{"formula": "InGaAlAs3(11-20) surface", "sg": "P3m1, no. 156", "case": "6.2 Å thick film", "xc": "PBEsol+D3(BJ)", "electron affinity (EA) [eV]": 4.66}
{"formula": "Ta3WCu4Al4", "sg": "Cm", "case": "neutral Ta vacancy (next to 5 Al, 7 Cu, 3 Ta and 1 W), 36-atom cell, from the pure elements", "xc": "OFR2", "remark": "doubtful: it includes the strain energy of another functional's geometry", "defect formation enthalpy ΔHf [eV]": 3.60}
{"formula": "FeB4", "sg": "Pnnm", "xc": "DFT (PBEsol)", "ΔHf [eV/atom]": -0.23}
{"formula": "hexagonal zinc thioindate", "sg": "P-3m1, no. 164", "case": "As_S (site 1 of 4), substitution level 1/24", "xc": "DFT (LDA)", "calculated gap between the highest occupied and lowest unoccupied levels [eV]": 0.000}
{"formula": "Sc5Se4S", "sg": "I4/m, no. 87", "xc": "DFT (r2SCAN)", "volume per atom [Å³ per atom]": 19.9}
{"formula": "CaMgGa2Al", "sg": "I-4m2, no. 119", "xc": "DFT (PBEsol)", "volume per atom [Å³ per atom]": 20.6}
{"formula": "SrY2Ni4Ga2(001) surface", "sg": "C2/m, no. 12", "case": "7.8 Å thick film", "xc": "vdW-DF2", "remark": "doubtful", "electronic DOS in a window of about ±0.2 eV centered on the Fermi energy [states/eV per atom]": 0.651}
{"formula": "BeInAlSe4", "sg": "I-4", "case": "neutral Al-on-In antisite, 56-atom cell, from the pure elements", "xc": "PET-MAD-S 1.6 (machine-learned potential)", "defect formation enthalpy ΔHf [eV]": -0.71}
{"formula": "SrZnO2", "sg": "P3121", "xc": "rigid-ion Morse (force field)", "GH [GPa]": 25.77, "aggregate Young's modulus Y (VRH) [GPa]": 70.34, "elastic stiffness c11 [GPa]": 131.8, "elastic stiffness c12 [GPa]": 82.44, "elastic stiffness c13 [GPa]": 64.49, "elastic stiffness c33 [GPa]": 104.6}
{"formula": "hexagonal gallium monosulfide", "xc": "HSE06+D3(BJ)", "calculated maximum gap around the Fermi energy [eV]": 2.424, "calculated gap between the highest occupied and lowest unoccupied levels [eV]": 2.424, "experiment": "band gap 2.5 eV"}
{"formula": "B2 rhodium aluminide", "xc": "sX-LDA", "calculated energy gap [eV]": 0.00}
{"formula": "MgAuO2", "sg": "Cmmm, no. 65", "xc": "SevenNet-0 (machine-learned potential)", "volume per atom [Å³ per atom]": 12.5}
{"formula": "LaPt(100) surface", "sg": "Cmcm, no. 63", "case": "5.9 Å thick film", "xc": "DFT (r2SCAN)", "E_surf [J/m2]": 1.20}
{"formula": "MnCoZn2", "sg": "Pmmm", "xc": "DFT (PBEsol)", "net spin moment [Bohr magnetons per atom]": 1.05}
{"formula": "CaMgIn", "sg": "Pnma", "xc": "r2SCAN+SOC", "volume per atom [Å³ per atom]": 27.5}
{"formula": "CaSnO3", "sg": "Cmcm", "case": "(110) surface, 6.0 Å film", "xc": "optB86b-vdW", "remark": "doubtful: it includes the strain energy of another functional's geometry", "E_surf [J/m2]": 1.58}
{"formula": "Ti2InGa(110) surface", "sg": "P4/mmm, no. 123", "case": "8.1 Å thick film", "xc": "hybrid DFT (HSE06)", "WF [eV]": 4.16}
{"formula": "Co2CuSi2", "sg": "P4/mbm, no. 127", "case": "Rh_Co, substitution level 1/12", "xc": "HISS", "electronic DOS in a window of about ±0.4 eV centered on the Fermi energy [states/eV per atom]": 0.185}
{"formula": "BaCoSi2(100) surface", "sg": "Pmmn, no. 59", "case": "9.7 Å thick film", "xc": "SevenNet-0 (machine-learned potential)", "E_surf [J/m2]": 0.68}
{"formula": "AuAgIn(100) surface", "sg": "P4/nmm, no. 129", "case": "8.9 Å thick film", "xc": "DFT (PBEsol)", "E_surf [J/m2]": 0.92}
{"formula": "ScGa11Ge6O30", "sg": "P1", "xc": "DFT (r2SCAN)", "remark": "doubtful", "mh* (harmonic average over directions) [m_e]": 2.123}
{"formula": "Cd3SbClI2", "sg": "Pm, no. 6", "case": "Te_I (2-fold site), substitution level 1/8", "xc": "AM05", "remark": "doubtful: it includes the strain energy of another functional's geometry", "ΔE_sub [eV]": 1.35}
{"formula": "BaRhPd2Ga4", "sg": "R-3m", "case": "(11-20) surface, 8.5 Å film", "xc": "hybrid DFT (HSE06)", "WF [eV]": 3.76}
{"formula": "InCrO2", "sg": "R-3m, no. 166", "case": "Mg_In, substitution level 1/7", "xc": "rMS-RPBEl", "remark": "doubtful: it includes the strain energy of another functional's geometry", "ΔE_sub [eV]": -0.98}